Simulation summary

crystal, symmetry, method, electron band mass [m_e]
AlYO3, R-3c, DFT-PBEsol, 1.00
B3PAsSb, P3m1, DFT-PBE, 0.33